r2SCAN+rVV10 predicts that Pb on free-standing 1L h-BN with an H-passivated single-ring hexavacancy, one H on each of its 6 edge atoms (at the top of the penetration barrier) has a shortest lead–boron distance of 2.70 Å and an E_def(sheet) of 1.47 eV.